DFT results

r2SCAN+rVV10 run on Ti2ZrMoSe7Te (Pm, #6) (remark: doubtful: the cell and its end members may not have kept one structure) finished: Ti2Zr2Se7Te–Ti2Mo2Se7Te mixing energy (Pm endmembers as reference) = 36.23 meV per atom